formula  symmetry  functional  remark  net spin moment [Bohr magnetons per atom]
ScKS₂  R3̄m, No. 166  r2SCAN+rVV10  -  0.0
Sc₄CaB₄ON₂  P3̄m1, No. 164  GGA-PBEsol  -  0.0
Al₂GeTe  I4̄2d, No. 122  r2SCANh  -  0.0
SnHfO₄  Pc, No. 7  r²SCAN  -  0.0
Mo₃ScB₈  P6/mmm, No. 191  r²SCAN  -  0.0
brannerite-type V₂CdO₆  C2/m, No. 12  r2SCANh  -  0.0
Al₈ZnNi₆Tb₂Si  Cmmm, No. 65  r²SCAN  4f moments left out  0.0
Rb6MnInO6  P-1  r2SCAN+U  -  0.0
Be₄MgS₅  I4̄, No. 82  r2SCAN+rVV10  -  0.0
Sc2Te2Se  R-3m  r2SCAN+rVV10  -  0.0
Li2BaY4Te6  P3m1  r²SCAN  -  0.0
ilmenite AgSbO₃  R3̄, No. 148  r²SCAN  -  0.0
Pt₃Te₂₂  Cm, No. 8  r2SCAN+rVV10  -  0.0
AuSr₂O₃  Immm, No. 71  r²SCAN  -  0.0
V₂TiO₄  Fd3̄m, No. 227  r2SCAN+U  -  0.0
Re₂BeO₈  C2/m, No. 12  vdW-DF3-opt2  -  0.0
SiP  C2/m  HSE06  -  0.0
garnet-type Ga₃Sc₂La₃O₁₂  -  r²SCAN  -  0.0
Ag₂BaSiTe₄  I4̄2m, No. 121  r²SCAN  -  0.0
Cs4CdGa12Sb6P4  R-3  r²SCAN  -  0.0
Cu2Be4SiO8  P42/mcm  r2SCAN+U  -  0.0
Nb2S3  R-3m  HSE06+D3  -  0.0
Rh₃SrB₂  P6/mmm, No. 191  r²SCAN  -  0.0
MgCaTe₂  R3̄m, No. 166  r2SCAN+rVV10  -  0.0